Simulation summary

According to N12-SX, tetragonal CsMgAs (P4/nmm) has a calculated band gap of 1.84 eV.
At the HSEsol level, stannite Cu2CdSnSe4 (I-42m) (+1.5% uniaxial strain along [001]) shows a calculated band gap of 0.67 eV. Experiment gives unstrained Cu2CdSnSe4 (stannite, I-42m) a band gap of 0.94 eV (direct).
At the optB88-vdW+U level, rhombohedral InVO2 (R-3m) (under +3% shear between [0001] and [1-100]) shows a calculated band gap of 0.00 eV.
According to HSE06+D3(BJ), trigonal Ag3Ga3S3Te2Se (P31m) (keeping the In3Ga3S3Te2Se lattice) has a calculated band gap of 0.00 eV.